Computed values

V_As defect in the vicinity of the interface between HfO₂ and the In-terminated (001) surface of InAs, InAs side of interface 1 (upper cation-terminated (001) face, against HfO₂), 1.9 Å deep, coordinated by 4 In
functional: TASK
remark: one site in one model; one charge is only metastable; not converged with the cell's size; the same calculation in HSE06 missed its lab check
+3/+1 trap level above the InAs valence band edge: -0.16 eV
+2/+1 trap level above the InAs valence band edge: -0.29 eV
+1/0 trap level above the InAs valence band edge: 0.71 eV